Computed values

- Nb2Ni in Fmmm, on the lattice of Nb2Pd: TM density of electronic states g(E) within roughly 0.2 eV on either side of the Fermi level 0.956 states/eV per atom, ⟨vF⟩ 3.963 10⁵ m/s
- kiddcreekite Cu₆SnWS₈: PBEsol ΔEf -0.42 eV atom⁻¹
- Y₂Ag₄In₃ in P3̄m1: SevenNet-l3i5 (machine-learned potential) ΔEf -0.32 eV atom⁻¹
- titanium trisulfide (TiS₃) in Cmcm: r2SCAN+D3(BJ) ΔEf -1.23 eV atom⁻¹
- Sc₄TaCd₅ in P4/mmm: rev-vdW-DF2 (remark: doubtful: it includes the strain energy of another functional's geometry) ΔEf -0.12 eV atom⁻¹
- V₅W₂ in I4/mmm: PET-OMat-S (machine-learned potential) (remark: without LO-TO splitting) highest phonon wavenumber at q = 0 (without LO–TO splitting) 274 cm⁻¹
- Ca₂HfBiO₆ in R3, uniaxial strain ε = +1% along [11̄00]: r2SCAN density of electronic states g(E) within roughly 0.2 eV on either side of the Fermi level 0.365 states/eV per atom, ΔE vs. the undeformed cell 0.707 meV atom⁻¹, σ_uniaxial (tensile > 0) 1.724 GPa
- Si3Ge4 in C2/m, at 2 GPa: PBEsol harmonic average of the effective mass of holes over crystal directions 0.141 mₑ
- Ga₆TeSe₂S₃ in P3m1, uniaxial strain ε = +1.5% along [11̄00]: PET-OMat-S+D3(BJ) (machine-learned potential) average volume per atom 23.9 Å^3/atom
- TlVF₈ in Amm2, uniaxial strain ε = -1% along [001]: WC harmonic average of the effective mass of holes over crystal directions 0.981 mₑ
- Ta₄Mo₃ in P6/mmm: PBEsol+DMFT maximum dynamically screened moment of a d shell in the paramagnetic state 0.093 μ_B, largest instantaneous d-electron local moment 1.742 μ_B, quasiparticle mass enhancement 1.030
- FeCo₃B₄ in Pmm2: r2SCAN (remark: doubtful: it includes the strain energy of another functional's geometry) ΔEf -0.25 eV atom⁻¹